Computed values

KSnBr3 (space group Cmcm), (100) surface, 6.4 Å film by HISS -> E_vac − E_VBM 4.79 eV
Cr6P4Zr (space group P-6m2, #187) by PBEsol+DMFT -> maximum long-time d-shell magnetic moment in the paramagnetic phase 0.713 Bohr magnetons, largest instantaneous d-electron local moment 2.072 Bohr magnetons, effective mass enhancement 1.576
SrSn2Te3 (space group P-3m1), (11-20) surface, 11.3 Å film by PBEsol -> theoretical lowest direct band-gap energy E_dir 0.426 eV
As3Sc4Se (space group Pm-3m, #221) by r2SCAN -> theoretical E_gap 0.00 eV
CuBiSF2 (space group Cmcm), (100) surface, 3.8 Å film by HSE06 -> theoretical E_gap 3.75 eV
Cr3Si4 (space group I4/mmm, #139) by r2SCAN+rVV10 -> E_f -0.22 eV/atom
Zr3Ta2Ti3Si8 (space group Pm), neutral Ti vacancy (site 3 of 3), 32-atom cell, from the pure elements by r2SCAN+SOC (remark: doubtful: it includes the strain energy of another functional's geometry) -> formation energy 2.81 eV
AuCu3 (space group I4/mmm), (100) surface, 3.7 Å film by r2SCAN -> mean density of states in a window of roughly ±0.2 eV centred on E_F 0.331 states/eV per atom
As3Ga7NP3 (space group Cm, #8), Sb atom occupying a P lattice site (site 2 of 3), on 1 of 9 sublattice sites by r2SCAN+SOC (remark: doubtful: it includes the strain energy of another functional's geometry) -> substitution energy 1.11 eV
Mn3Al3Si2Ge (space group Fmm2) by TM (remark: doubtful: the cell isn't fully relaxed) -> directional harmonic mean hole mass ⟨1/m_h*⟩⁻¹ 1.114 m0, enthalpy of mixing ΔH_mix from the I4mm end members MnAlSi and MnAlGe 7.388 meV atom⁻¹
Al5GaIn2N8 (space group Cm, #8), neutral N vacancy defect (site 7 of 8), 32-atom simulation cell by HSE06 -> theoretical widest gap in the density of states around E_F 2.386 eV, theoretical occupied-unoccupied gap 0.000 eV
VFe4Pt5 (space group P4/mmm) by PBEsol -> total magnetic moment per atom 1.24 μB per atom
SrLa4Ag5 (space group P4/mmm) by PET-MAD-S 1.6 (machine-learned potential) -> compression modulus 46 GPa
Ag2RaSe4Sn (space group I222, #23), neutral antisite Se on the Ag sublattice, 32-atom simulation cell by r2SCAN -> mean outward relaxation of the nearest neighbours around the defect 0.083 Å, maximum atomic displacement in the host lattice 0.229 Å
CoNi2B (space group Cmcm), (110) surface, 7.8 Å film by HSE06 (remark: doubtful) -> work function Φ 4.59 eV
NiGaAlO4 (space group Imma), neutral Ga-on-Ni antisite, 28-atom cell, from the pure elements by r2SCAN (remark: not the ground state) -> formation energy 0.45 eV